Simulation summary

w-Al$_{0.67}$Sc$_{0.33}$N:(Ca,O) with Ca substituting 4.17% of cations and O substituting 4.17% of anions, stress-free, one quasi-random Al30Sc16Ca2N46O2 cell | DFT (LDA) (remark: the same calculation in r2SCAN+rVV10 missed its lab check) | square of the thickness-mode electromechanical coupling factor k$_t$ 32.1 %
OsAl (No. 221), V_Al–H complex | PBEsol on rescaled r²SCAN geometries (remark: not checked against measurements; the lone vacancy reconstructs, with one Os atom moved from its own site to a site of Al) | common logarithm of the vacancy content per matrix atom that puts half of the H in H–vacancy complexes at 100 °C -12.1 | common logarithm of the vacancy content per matrix atom that puts half of the H in H–vacancy complexes at 400 °C -6.7 | common logarithm of the vacancy content per matrix atom that puts half of the H in H–vacancy complexes at 800 °C -4.2
perovskite modification of CaTiO$_3$, (001) film at +1% biaxial strain, space group P1 | r²SCAN+rVV10 (remark: not checked against measurements) | O weight at the valence band maximum (VBM) 0.95 | normalized projection of the CBM onto Ti atoms 0.94
MoSi$_2$(10$\bar{1}$1) surface reaction SiBr$_3$* → SiBr$_2$* + Br* (hexagonal crystal structure, Si-terminated slab) | optB88-vdW//rev-vdW-DF2 (remark: the same calculation in rev-vdW-DF2 missed its lab check; the surface itself rearranges) | activation barrier relative to the adsorbed reactant 0.13 eV
surface reaction MoOBr$_4$_ads → MoOBr$_3$_ads + Br_ads on single-crystal Mo(321) | harmonic transition-state theory on RPBE//rev-vdW-DF2 | log10 of the forward rate constant in s⁻¹ at 200 °C 12.3 | log10 of the forward rate constant in s⁻¹ at 300 °C 12.3 | log10 of the forward rate constant in s⁻¹ at 400 °C 12.3 | log10 of the reverse rate coefficient in s⁻¹ per surface site at 300 °C, for unit coverages of the reacting species -8.9 | log10 of the reaction probability per incident gas molecule at 300 °C 0.0
reaction Mo((CH3)3CN)(N(CH3)2)* → Mo((CH3)3CN)* + N(CH3)2* on Si-terminated Mo3Si(110) | harmonic transition-state theory on rev-vdW-DF2 (remark: this method missed its lab check on barriers) | log10 of the forward rate constant in s⁻¹ at 200 °C 2.3 | log10 of the forward rate constant in s⁻¹ at 300 °C 4.1 | log10 of the forward rate constant in s⁻¹ at 400 °C 5.4 | log10 of the reverse rate coefficient in s⁻¹ per surface site at 300 °C, for unit coverages of the reacting species 7.1
polar o-HfO$_2$ with 3.12% of the cations replaced by Sr and 1.56% of the O sites left vacant as compensation, clamped to the polar phase's (001) plane at -1% biaxial strain, in its own lowest orientation, one quasi-random Hf31SrO63 cell | DFT-r2SCAN (remark: not checked against measurements) | calculated bandgap energy (counting any defect levels) 4.26 eV
bare Ru(0001) surface, reaction AlMe3 → AlMe2* + Me* (AlMe3 = trimethylaluminium) at a full inhibitor layer of (dimethylamino)trimethylsilane (bound by SiMe3(NMe2) → SiC5H14N* + ½ H2; 1.9 per nm²), 1.57 nm² cell | r²SCAN+rVV10 (remark: not checked against measurements; other bonds change too; the inhibitors move aside, over an unknown barrier) | reaction energy from the separated reactants to the adsorbed products -1.78 eV
alpha-aluminum oxide, N atom occupying an O lattice site next to a N atom occupying an O lattice site, charge +2, C1 symmetry, atom: the other of the defect's two N, with 1 N and 3 Al as neighbours | DFT-r2SCAN | on-site IFC along the stiffest principal axis (rest of the lattice fixed) 49.1 eV/Å² | on-site force constant along the intermediate principal axis (all other atoms fixed) 16.2 eV/Å² | on-site force constant along the softest direction (all other atoms fixed) 11.1 eV/Å²
Σ = 17 [001](530) symmetrical tilt boundary in diamond cubic carbon | DFT-HSE06 (remark: not checked against measurements) | E$_{GB}$ 3.971 J/m2
amorphous SiO$_2$ with 4.1 OH/nm², cell's unreacted O-H bonds (3, held in place) around the step O-H* + O-SiH3* → (O)2SiH2* + H2 (earlier: SiH3(NiPr2) binds at O-H and loses NiPr2 as HNiPr2), 1.5 nm² cell | PBEsol Born charges (remark: not checked against measurements; one small patch, and a learned potential made the glass; rough, from few k-points) | summed IR stretch intensity (before the step, E ⊥ surface) 64 km/mol
the gas-phase dissociative ionization e⁻ + SiCl2(AsH3) → SiCl2⁺ + AsH3 + 2 e⁻ | r²SCAN-D4//ωB97X-D3(BJ) (remark: not checked against measurements) | 0 K thermochemical threshold energy 9.59 eV
Nb$_2$O$_5$ (amorphous), one H2 molecule, at one cell's bottleneck, in a ring of 6 Nb and 6 O atoms, centred 1.95 Å from the nearest atom of the undisturbed glass, closest contact H to O 1.93 Å | r²SCAN+rVV10 (remark: a learned potential made the glass) | length of the diffusive jump over the energy barrier 4.3 angstrom | Δr$_{max}$ of the glass atoms (initial to final state of the jump) 0.2 angstrom | barrier height of that single hop above the higher of its two minima, at coarser numerical settings 0.53 eV | hopping barrier for that one jump from its deeper minimum, using coarser settings 0.75 eV
gas-phase dissociative ionization e⁻ + GeMe3(CH2Ph) → GeMe2(CH2Ph) + CH3⁺ + 2 e⁻ | PBE0-D3(BJ)//ωB97X-D3(BJ) (remark: not checked against measurements) | 0 K thermochemical threshold energy 13.30 eV
a-In-Zn-O (cation ratio In:Zn = 1:5), Zn atom (bonded to 4 O; 3.57 Å from the defect) at interstitial H (charge +1; as a hydroxyl; nearest metals Zn at 2.4 Å, Zn at 2.5 Å, Zn at 2.6 Å, Zn at 2.6 Å and Zn at 2.7 Å) | LAK on r²SCAN geometries (remark: such values missed their lab check; a learned potential made the glass; includes a lasting rearrangement of the glass) | zinc-67 quadrupolar coupling C_Q 9.1 MHz
gas-phase dissociative ionization e⁻ + RhCp(CO)(py) → RhCp(py)⁺ (rearranged) + CO + 2 e⁻, py: pyridine | ωB97M-V//ωB97X-D3(BJ) (remark: not checked against measurements) | 0 K thermochemical threshold energy 7.47 eV
Si(100)-(2×1) fully terminated by H–Si–Si–OH dimers, all oriented the same way along the row, reaction O-H* + InMe3 → O-InMe2* + CH4 (first ligand exchange), 1.18 nm² cell | HSE06-D3(BJ)//r²SCAN+rVV10 (remark: not checked against measurements) | ΔE$_{ads}$ of the pre-reaction complex (negative when bound) -0.92 eV | E$_{rxn}$ (non-interacting reactants to non-interacting products) -1.74 eV | pre-desorption reaction energy E$_{rxn}$ (vs. separated reactants) -1.93 eV | ΔE$_{des}$ (gaseous product) 0.18 eV
paired Sc_Al and O_N substituents at the 180° DW on (11$\bar{2}$0) in wz-AlN, the armchair inversion boundary, charge +1, defect at (0.333, 0.667, 0) and (0.333, 0.667, -0.5) of the non-polar parent's cell, one defect per 107 Å² of wall, wall moving held flat | r²SCAN+rVV10 (remark: not checked against measurements) | ΔE‡ for motion of the undefected domain wall, same area of wall 2.042 eV
Si$_{30}$B$_8$O$_{72}$ model of borosilicate glass with four B for every 15 Si, reaction Si-O + H2O → Si-OH + H-O of one molecule with one Si-O bond, at one 1.62 Å bond picked for a low transition state, with the attacked Si bonded to 4 O, and the leaving O to 2 Si at an angle of 149° to the bond | r²SCAN on r²SCAN+rVV10 geometries (remark: barely checked against measurements; the glass is a bond-switching model; probably about 0.2 eV too low, to judge by coupled cluster on molecules) | TS energy (relative to the isolated molecule and bare glass) 0.81 eV | energy barrier relative to the most stable pre-reaction complex at the bond 0.82 eV
zincblende boron phosphide (No. 216), Ta interstitial | DFT-HSE06 (remark: a lower state may be missing; spin-orbit coupling matters here, and is left out; less sure for a partly filled d or f shell; this method missed its lab check) | charge-state transition level (+/0) referenced to the VBM 1.17 eV | charge-state transition level (+/0) under the CBM 0.80 eV | charge-state transition level (0/-) referenced to the VBM 1.55 eV | charge-state transition level (0/-) under the CBM 0.41 eV
gaseous Fe(acac)⁻, quintet, anion of: (acetylacetonato)iron | r²SCAN-D4//ωB97X-D3(BJ) (remark: the triplet is spin-contaminated, so the true gap may differ much) | triplet–quintet electronic energy gap, E(triplet) − E(quintet) 0.03 eV
amorphous HfO2 with 6.7 OH per nm², reaction O-H* + HfCp(NMe2)3 → O-Hf(C5H5)(NMe2)2* + HNMe2 (HfCp(NMe2)3 = (cyclopentadienyl)tris(dimethylamido)hafnium) at a full inhibitor layer of iodoethane (bound by EtI → C2H5* + I*; 1.7 per nm²), 1.19 nm² cell, gas at 10 Pa | transition-state theory on ωB97M-V//r²SCAN+rVV10 (remark: not checked against measurements; a spectator ligand has slipped on or left its metal; from a constrained structure, not a true saddle; one patch of a glass that a learned potential made; with estimated vibrations) | log10 of the net turnover frequency in s⁻¹ at 150 °C, neglecting competing reactions -3.0 | log10 of the net turnover frequency in s⁻¹ at 250 °C, neglecting competing reactions -3.8 | log10 of the net turnover frequency in s⁻¹ at 350 °C, neglecting competing reactions -4.3
an adlayer of NH on Si-terminated TaSi2(10-12), 1.53 nm² cell | rev-vdW-DF2 (remark: not checked against measurements; the surface itself rearranges) | E$_f$ per adsorbate at 17.7 nm⁻² (average, referenced to NH$_3$(g) and H$_2$(g)) -0.27 eV
4H-silicon carbide, Ni atom occupying a Si lattice site, 4H polytype, charge +1, spin 1/2, on the hexagonal site of Si, about Cs symmetry | DD-PBE0 on HSE06 geometries | total spin population on the C atoms 0.35 electrons | total spin population on the Ni atoms 0.56 electrons | total spin population on the Si atoms 0.09 electrons
gas-phase reaction Hf(nPr)(NMe2)3 → HfH(NMe2)3 + propene | ωB97M-V//PBE0-D3(BJ) (remark: not checked against measurements) | ΔH$_{rxn}$ at 298 K 106.6 kJ/mol | reaction Gibbs free energy at 298 K and 1 bar 56 kJ/mol | reaction Gibbs free energy at 500 K and 1 bar 20 kJ/mol | reaction Gibbs free energy at 700 K and 1 bar -16 kJ/mol
amorphous InGaZnO4, Zn atom (bonded to 5 O; 2.62 Å from the defect) at interstitial H (charge -1; as a hydroxyl; nearest metals Zn at 2.5 Å, Zn at 2.6 Å, In at 2.6 Å, In at 2.8 Å and Ga at 2.9 Å) | DFT-r2SCAN (remark: such values missed their lab check; a learned potential made the glass; metals trap two of the electrons, and in HSE06 such forms are almost never as stable as charge +1; includes a lasting rearrangement of the glass) | zinc-67 quadrupolar coupling C_Q -6.2 MHz | EFG asymmetry parameter η 0.41
w-GaN with 6.25% Zr and 2.08% compensating vacancies on the cation sublattice, stress-free, one quasi-random Ga44Zr3N48 cell | r²SCAN+rVV10 | average Bader charge per Ga atom 1.66 e | average Bader charge per Zr atom 2.32 e | average Bader charge per N atom -1.67 e
dangling orbital on indium coordinated by two As and one O in the vicinity of the interface that HfO$_2$ forms with the In-terminated (001) surface of InAs, 0.3 Å into the InAs from interface 1, the upper cation-terminated (001) face of InAs against HfO2, total charge 0, reaction: In• + H2 → In-H + H | RPBE + transition-state theory with a kT/h prefactor (remark: one path at one site in one model; the released atom ends up bonded, not free; an end point may not be fully relaxed; not checked against measurements) | log10(k$_f$/s⁻¹) with zero-point energy correction at 125 °C -2.6 | log10(k$_f$/s⁻¹) with zero-point energy correction at 400 °C 4.0
rutile (titanium dioxide), missing Ti atom, charge 0, spin 1, about C1 symmetry | PBEsol on HSE06 geometries (remark: such values missed their lab check; the state is in doubt; not corrected for spin contamination) | ZFS parameter D (spin-spin only) 45802 MHz | magnitude of the spin-spin contribution to the fine-structure parameter E 397 MHz
isolated neutral Rb–Ru diatomic system, lowest electronic state found, spin-unrestricted | scalar-relativistic r²SCAN | 2M_S at R = 1.4 Å 1 | 2M_S at R = 1.5 Å 1 | 2M_S at R = 1.6 Å 1 | 2M_S at R = 1.8 Å 1 | 2M_S at R = 2 Å 1 | 2M_S at R = 2.2 Å 3
a-Ga-Zn-O (cation ratio Ga:Zn = 1:1), O atom (bonded to 2 Ga and 2 Zn; to 2 Ga and 1 Zn without the defect; 3.12 Å from the defect) at an O vacancy (charge 0; the missing O was bonded to 2 Ga and 1 Zn; nearest metals Zn at 1.6 Å, Ga at 1.6 Å, Ga at 2.7 Å, Zn at 3.7 Å and Ga at 3.7 Å) | HSE06 on r²SCAN geometries (remark: such values missed their lab check; a learned potential made the glass) | ¹⁷O NMR quadrupolar coupling parameter C_Q 5.43 MHz
(100)-oriented freestanding β-Ga$_2$O$_3$ (C2/m) film 6 cation layers thick, indexed on a 12.2 × 3.0 × 5.8 Å cell, 2×1 cell, with 4 H2O taken up on each face per 35 Å² cell | one-shot HSE06 on r²SCAN+rVV10 orbitals and geometries (remark: not checked against measurements; some molecules are loosely bound and turn easily; sensitive to the arrangement of H) | ionization energy shift with respect to the bare film (referenced to the bulk band edge, average of both faces) -0.61 eV